Calculated properties

compound & space group & system & theory & remark & result & experimental value \\
\hline
cubic O$_3$RuSr & - & - & GGA-PBE & - & density of states within about 0.2 eV of the Fermi level 0.509 states/eV per atom; spin polarisation near the Fermi level 2.00 %; largest spin moment on one atom 1.128 μB & O3RuSr (perovskite, Pnma): ordered moment 1.4 μB (for Ru, neutron diffraction) \\
PbSSnTe & No. 59 & ε_[001] = +2.4%, uniaxial & r²SCAN & - & lowest optical phonon at the zone centre (negative if imaginary) -58.47 cm⁻¹ & - \\
B2 AlRu & - & - & rSCAN & - & density of states within about 0.2 eV of the Fermi level 0.747 states/eV per atom; mean Fermi velocity 5.855 10⁵ m/s & - \\
MgCdZn2O4 & P3m1 & P3m1 order with 40% unlike pairs & GGA-PBE & - & lattice constant a 3.363 Å; lattice constant c 10.96 Å; density 5.126 g/cm³; mean distance to the nearest neighbour 2.017 Å & - \\
Al$_4$SSe$_3$ & No. 156 & at the lattice parameters of Ga$_4$Se$_3$S & PBE+D3(BJ) & - & shear modulus (Hill average) 21.29 GPa; Young's modulus (Hill average) 52.85 GPa; elastic constant C11 91.49 GPa; elastic constant C12 24.63 GPa; elastic constant C13 13.10 GPa & - \\
SSeZn$_2$ & No. 156 & +0.8% biaxial strain parallel to (0001) & HSE & - & theoretical smallest direct gap 2.639 eV & - \\
Heusler AlFe$_2$V & - & - & SevenNet-l3i5 (machine-learned potential) & - & volume 11.6 Å³ per atom & - \\
In4S3Te3 & Cm & - & PET-OMat-S (machine-learned potential) & doubtful: it includes the strain energy of another functional's geometry & energy of formation -0.36 eV per atom & - \\